First-principles data

At the DFT (PBEsol) level, AgCu3Ni2Sn2 [No. 6] (under biaxial strain of +2% in the (001) plane, other dimensions fixed) shows a density of states within about 0.2 eV of the Fermi level of 0.457 states/eV per atom, an energy relative to the unstrained cell of 10.71 meV/atom and a mean in-plane stress, positive in tension of 5.770 GPa.
According to rSCAN, CsTlCl3 [Fm-3m] (+2% uniaxial strain along [110]) has a mean electron mass of 0.30 electron masses.
According to DFT (PBE), Ga2PAs [No. 8] ((001)-plane biaxial strain: +1.5%) has an energy relative to the unstrained cell of 3.899 meV/atom and a mean in-plane stress, positive in tension of 1.958 GPa.
At the DFT (PBE) level, BaSrPd4As4 [No. 12] shows a calculated band gap of 0.0 eV.
At the DFT (PBE) level, Y2MnC4 [No. 72] shows an energy of formation of -0.3 eV per atom.
At the RPBE level, NaLiTa2O6 [No. 123] shows a calculated smallest direct gap of 2.424 eV.
According to RPBE, bismuth-V (remark: doubtful: it includes the strain energy of another functional's geometry) has an energy relative to the Pmma structure of 92.06 meV/atom.
According to DFT-LDA, InGaS2Te [No. 44] has a calculated smallest direct gap of 1.698 eV.
At the r2SCAN meta-GGA level, CsRbClI [No. 99] ((001)-plane biaxial strain: -1.2%) shows a mean electron mass of 0.39 electron masses.
At the DFT (PBEsol) level, In2Au3Sb5 [No. 160] shows an energy of formation of 0.1 eV per atom.
According to DFT-LDA, Zn4InAlO7 [P63/mmc] has a mean electron mass of 0.21 electron masses.
According to DFT-LDA, Ga2B2N3P [Pmm2] has an energy of formation of -0.3 eV per atom.